Simulation summary

binary-encounter-Bethe (BEB) theory on G0W0 levels//ωB97X-D3(BJ) run on gaseous SiHCl3, name: trichlorosilane (TCS) (remark: not checked against measurements) finished: electron-impact total ionization cross section (TICS) at 200 eV = 9.49 Å², electron-impact total ionization cross section (TICS) at 500 eV = 5.39 Å², electron-impact total ionization cross section (TICS) at 1000 eV = 3.22 Å²
binary-encounter-Bethe (BEB) theory on G0W0 levels//ωB97X-D3(BJ) run on gaseous AgF2, name: silver difluoride (remark: not checked against measurements) finished: electron-impact total ionization cross section (TICS) at 200 eV = 6.82 Å², electron-impact total ionization cross section (TICS) at 500 eV = 4.51 Å², electron-impact total ionization cross section (TICS) at 1000 eV = 2.87 Å²
binary-encounter-Bethe (BEB) theory on G0W0 levels//ωB97X-D3(BJ) run on gaseous MoF5(NCO), name: pentafluoro(isocyanato)molybdenum (remark: not checked against measurements) finished: electron-impact total ionization cross section (TICS) at 200 eV = 12.9 Å², electron-impact total ionization cross section (TICS) at 500 eV = 8.48 Å², electron-impact total ionization cross section (TICS) at 1000 eV = 5.38 Å²
binary-encounter-Bethe (BEB) theory on G0W0 levels//ωB97X-D3(BJ) run on gaseous c-C4F8, name: octafluorocyclobutane (remark: not checked against measurements) finished: electron-impact total ionization cross section (TICS) at 200 eV = 13.7 Å², electron-impact total ionization cross section (TICS) at 500 eV = 9.18 Å², electron-impact total ionization cross section (TICS) at 1000 eV = 5.88 Å²
binary-encounter-Bethe (BEB) theory on G0W0 levels//ωB97X-D3(BJ) run on gaseous SnH3F, name: fluorotrihydridotin (remark: not checked against measurements) finished: electron-impact total ionization cross section (TICS) at 200 eV = 4.64 Å², electron-impact total ionization cross section (TICS) at 500 eV = 2.77 Å², electron-impact total ionization cross section (TICS) at 1000 eV = 1.69 Å²
binary-encounter-Bethe (BEB) theory on G0W0 levels//ωB97X-D3(BJ) run on gaseous B(CF3)3, name: tris(trifluoromethyl)borane (remark: not checked against measurements) finished: electron-impact total ionization cross section (TICS) at 200 eV = 14.8 Å², electron-impact total ionization cross section (TICS) at 500 eV = 9.92 Å², electron-impact total ionization cross section (TICS) at 1000 eV = 6.36 Å²
binary-encounter-Bethe (BEB) theory on G0W0 levels//ωB97X-D3(BJ) run on gaseous ZnFCl, name: chlorofluorozinc (remark: not checked against measurements) finished: electron-impact total ionization cross section (TICS) at 200 eV = 6.30 Å², electron-impact total ionization cross section (TICS) at 500 eV = 4.18 Å², electron-impact total ionization cross section (TICS) at 1000 eV = 2.71 Å²